DFT results

HSE gives a beryllium-for-gallium substitution in corundum-type Ga2O3 (remark: the carriers may be the host's own; a charge may not be stable; the host's gap may be too narrow; not checked against measurements) an ε(+3/+1) − Ev of 0.79 eV and an Ec − ε(+3/+1) of 3.85 eV.
r²SCAN+rVV10 gives an iridium-for-antimony substitution in BiSbTe3 in P2/m (an ordered alloy) a net atomic charge of Ir from Bader analysis, defect charge state 0 of -0.21 e.
rev-vdW-DF2 gives adsorbed CH3C on Rh(100) a q_ads (Bader) of -0.31 e, a ΔΦ (after minus before adsorption) at one adsorbate per 1.16 nm² of -0.32 eV and a wavenumber of the stiffest harmonic adsorbate mode of 2972 cm⁻¹.
DD-PBE0 on HSE06 geometries predicts that an iridium-for-hafnium substitution in baddeleyite-type HfO2 (charge 0, spin 1/2, about C1 symmetry, nucleus: Ir with 6 O at 1.94 to 2.13 Å, part of the defect and with the most spin) (remark: transition-metal guests' couplings missed their lab check; the orbital term is left out, and may be large; the isotropic part lacks core polarization) has an anisotropic ¹⁹³Ir hyperfine constant b (A∥ = a + 2b) of -19.9 MHz.
r²SCAN gives an O atom (bonded to 2 Ga and 1 Zn; 2.76 Å from the defect) at interstitial H (charge +1; as a hydroxyl; nearest metals Ga at 2.3 Å, Ga at 2.5 Å, Ga at 2.5 Å, Ga at 2.7 Å and Zn at 2.8 Å) in amorphous Ga-Zn-O with Ga:Zn = 2:1 (remark: such values missed their lab check; a learned potential made the glass; includes a lasting rearrangement of the glass) a C_Q(¹⁷O) of 5.19 MHz and an asymmetry parameter η of the electric field gradient tensor of 0.82.
r²SCAN predicts that a Zn atom (bonded to 4 O; 2.59 Å from the defect) at interstitial H (charge +1; as a hydroxyl; nearest metals Ga at 2.4 Å, Ga at 2.5 Å, Zn at 2.6 Å, Zn at 2.7 Å and Ga at 2.9 Å) in amorphous oxide with a metal composition of In:Ga:Zn = 1:3:6 (remark: not checked against measurements; a learned potential made the glass; without the cell's charged background, about 0.2 eV higher per unit of positive charge; with the core hole its sign may differ) has an initial-state Zn 1s core-level binding energy shift relative to the Zn average in the defect-free film of 0.04 eV and a Zn 1s binding energy shift without final-state effects, relative to the same atom in the absence of the defect of 0.31 eV.
GGA-PBEsol gives the carbon–vacancy complex (C_N–V_N) in BN in F-43m (in the lowest form on its migration path) (remark: not checked against measurements) a minimum principal component of the elastic dipole tensor for q = 0 (positive = expansive) of 0.1 eV, a median of the three elastic dipole tensor eigenvalues for the defect with charge 0 (positive when the crystal tends to expand) of 1.1 eV and a largest principal value of the elastic dipole tensor in charge state 0 (positive for lattice expansion) of 3.8 eV.
HSE06 (partly with r²SCAN force constants) + T-matrix and Boltzmann transport predicts that Co on Zn's site in wurtzite ZnO in P63mc (charge +1, 4 unpaired electrons, no free-carrier scattering, averaged over directions) (remark: the same calculation in r2SCAN missed its lab check on dopants that give free carriers; the defect's scattering is probably a little low; leaves out scattering by the defect's spin or reorientation; the change in the bonds probably reaches beyond the atoms calculated) has a κL at 300 K with 1 × 10¹⁷ defects/cm³ of 54.1 W m-1 K-1, a lattice thermal conductivity at 300 K for a defect concentration of 1 × 10¹⁸ cm⁻³ of 54.1 W m-1 K-1, a lattice heat conductivity for 1 × 10¹⁹ defects per cubic centimeter at 300 K of 53.6 W m-1 K-1, a 300 K lattice thermal conductivity at a defect density of 1E20 cm-3 of 49.2 W m-1 K-1 and a phonon heat conductivity for 1 × 10²¹ defects per cubic centimeter at 300 K of 31.5 W m-1 K-1.
r²SCAN+rVV10 gives the reaction Al-O + H2 → Al-H + H-O of one molecule with one Al-O bond in Al2SiO5 with an amorphous structure (mean over 3 typical bonds) (remark: this method missed its lab check on reaction energies; a learned potential made the glass; the search is unsure in glasses with a metal; many such bonds gave no path; at some sites the attacked bond doesn't fully break) a reaction energy relative to the gas-phase molecule and the pristine glass (negative = exothermic) of 2.17 eV.
HISS gives the germanium–vacancy complex (Ge_Ga–V_Ga) in GaN (net spin 2 μB at charge 0 and 1 μB at charge -1) (remark: such values missed their lab check) a reorganization energy in charge state 0, from the optimized geometry of charge state -1 of 0.70 eV, a Huang–Rhys S of the final charge state 0 after a vertical transition at the geometry of charge state -1 of 16, an energy of the effective phonon mode at charge 0, 1D configuration coordinate for the 0/-1 transition of 39 meV, a reorganization energy in charge state -1, from the optimized geometry of charge state 0 of 0.74 eV, a Huang–Rhys S of the final charge state -1 after a vertical transition at the geometry of charge state 0 of 16 and an energy of the effective phonon mode at charge -1, 1D configuration coordinate for the 0/-1 transition of 42 meV.
r²SCAN+rVV10 gives SiCl2 on clean monoclinic ZrO2(-111) (coverage 0.75 per nm², intact) an E_def(surface) of 1.34 eV, an adsorbate contribution to the deformation energy of 0.90 eV, an adsorbate-surface interaction energy E_int at the adsorbed geometry of -5.31 eV, an E_ads,nl (nonlocal dispersion part of the adsorption energy) of -0.38 eV, a change in zero-point energy upon adsorption of 0.05 eV and a maximum adsorbate vibrational wavenumber (harmonic approximation) of 855 cm⁻¹.
ωB97M-V//ωB97X-D3(BJ) gives the gas-phase dissociation YCl2(OtBu)⁺ → YCl(OtBu) + Cl⁺ (remark: not checked against measurements) a reaction energy for dissociation at 0 K of 9.05 eV.